According to r²SCAN+rVV10, hexagonal Ta2AlC(0001) grown on emplectite BiCuS2(001) (remark: this method failed a lab check: work of separation) has a work of separation W_sep of 3.16 J/m2.

At the r²SCAN+rVV10 level, cubic iridium triphosphide (110) grown on orthorhombic antimony trisulfide (100) shows a work of separation W_sep of 0.868 J/m2, a shortest interatomic distance across the interface of 2.10 angstrom and a potential step due to the interface dipole of -0.0633 eV.

At the r²SCAN+rVV10 level, marcasite-type nickel diantimonide (110) grown on hexagonal molybdenum mononitride (10-10) shows a work of separation W_sep of 2.21 J/m2, a shortest interatomic distance across the interface of 1.94 angstrom and a contact potential difference V_CPD of 0.330 eV.

At the r²SCAN+rVV10 level, rocksaline MgMoN2(10-12) grown on cubic germanium(110), lattice match 2 shows a work of separation W_sep of 1.56 J/m2, a shortest interatomic distance across the interface of 1.84 angstrom and a potential step due to the interface dipole of -0.244 eV.

At the r²SCAN+rVV10 level, Pm-3m CuAu3(100) on Fm-3m MgO(100) (remark: this method failed a lab check: work of separation) shows a work of separation W_sep of 0.863 J/m2.

At the r²SCAN+rVV10 level, Fm-3m KBr(100) on I-42d CuInS2(110), fit 2 shows a work of separation W_sep of 0.282 J/m2, a shortest interatomic distance across the interface of 2.77 angstrom and a potential step due to the interface dipole of -1.41 eV.

At the r²SCAN+rVV10 level, cubic tantalum nitride (100) grown on cubic scandium nitride (100) (remark: this method failed a lab check: work of separation) shows a work of separation W_sep of 4.05 J/m2.

According to r²SCAN+rVV10, orthorhombic dimolybdenum carbide (101) grown on rutile iridium oxide (100) has a work of separation W_sep of 3.99 J/m2, a shortest interatomic distance across the interface of 1.90 angstrom and a contact potential difference V_CPD of -1.90 eV.